crystal	symmetry	functional	energy of mixing ΔE_mix (reference states: Hg₂Zn₃S₂Te₃ and Hg₂Mg₃S₂Te₃, both in space group Cm) [meV/atom]
Hg2MgZn2S2Te3	Pm	PBEsol	-7.817